Calculated properties

compound, system, functional, remark, result
freestanding (100)-oriented antipolar Pbca Hf0.5Zr0.5O2 thin film with a thickness of 6 cation layers, "indices based on a 10.0 × 5.2 × 5.1 Å unit cell, alternating Hf/Zr layers, 2 NH substituted for O per 27 Å² on each side", r2SCAN+rVV10, not checked against measurements; sensitive to the arrangement of H; the k-mesh can miss a band edge, bulk-referenced electron affinity (average of the two surfaces) 1.82 eV
free-standing (001) slab of tetragonal (P42/nmc) HfO2 with 6 cation layers, "indices based on a 3.6 × 3.6 × 5.2 Å unit cell, -3% in-plane biaxial strain, no adsorbates", HSE06 on r2SCAN+rVV10 geometries, not checked against measurements; the k-mesh can miss a band edge, bulk-referenced electron affinity (average of the two surfaces) 2.83 eV
isolated slab with 8 metal-atom layers built from bulk ferroelectric Pca21 ZrO2 in the (011) orientation, "polar axis ∥ c, biaxial strain ε = +1.5%, 1 × (OH⁻ on the +P face, H⁺ on the −P face) added per 39 Å² surface cell", one-shot HSE06 on r2SCAN+rVV10 orbitals and geometries, not checked against measurements; sensitive to the arrangement of H; the k-mesh can miss a band edge, Eea relative to the bulk conduction-band edge (positively polarised face) 2.50 eV; E_vac − E_CBM(bulk) at the negative polar face 1.11 eV